First-principles data

- kesterite Cu2ZnGeS4 in I-4: HSE12s electron effective mass m* 0.22 m₀